Simulation summary

Calculations on ruthenium impurity atoms dissolved in TiN (titanium nitride) (No. 225) (rich limits set by the pure elements or spontaneous vacancies, ignoring other compounds) with PBEsol on r2SCAN geometries (remark: the same calculation in r2SCAN missed its lab check) yield an equilibrium E_a for Ti-vacancy-assisted diffusion from the ground-state site, Ti-rich of 5.96 eV, an activation energy for N-vacancy-mediated diffusion at equilibrium under Ti-rich conditions, referenced to the most stable site of 4.32 eV, an activation energy for Ti-vacancy-mediated diffusion at equilibrium under N-rich conditions, referenced to the most stable site of 3.42 eV and an equilibrium E_a for N-vacancy-assisted diffusion from the ground-state site, N-rich of 11.93 eV.